First-principles data

Crystal; Space group; Case; Method; Theoretical band gap [eV]
ZnCd2BeSe4; R3m; -; GGA-PBEsol; 0.9
Al2InN3; P3m1; +2.25% biaxial strain in the (10-10) plane; HSE; 1.9